Simulation summary

* 4H-SiC (P6_3mc), calcium-for-silicon substitution, 4H polytype, charge 0, spin 1, on the quasi-cubic site of Si, about Cs symmetry, nucleus: Si with 4 C at 1.87 to 1.89 Å, 4.49 Å from the atom with the most spin, mean of 2 alike: DD-PBE0 on HSE06 geometries Voronoi atomic spin population ρ 0.009 electrons